Simulation summary

1. K4ZnP2 [R-3m], (11-20) surface, 8.5 Å film: DFT-LDA (remark: doubtful: it includes the strain energy of another functional's geometry) surface energy 0.38 J/m2